orthorhombic ordered Hf₀.₂₅Ti₀.₇₅O₂ (space group Cmmm), uniaxial [100] strain of +2% by GFN1-xTB (tight binding) -> calculated band gap 1.46 eV